[ωB97M-V//r²SCAN+rVV10] α-cristobalite SiO2(101) with 4.9 OCH3 per nm², reaction SiMe3(NMe2) → SiMe3* + NMe2* (opening one of the surface's Si-O bonds; SiMe3(NMe2) = (dimethylamino)trimethylsilane), 1.63 nm² cell (remark: r2SCAN+rVV10 missed its lab check on barriers; a lower path may exist; a lower, reacted state exists): E_a from the adsorbed state = 2.92 eV
[optB88-vdW//r²SCAN+rVV10] Si(100)-(2×1):H with one H per dimer atom, reaction SiCl4 → SiCl3* + Cl* (opening one of the surface's Si-Si bonds), 1.18 nm² cell (remark: r2SCAN+rVV10 missed its lab check on barriers; other bonds change too): E_a from the adsorbed state = 2.00 eV, apparent barrier (transition state vs. separated reactants) = 1.57 eV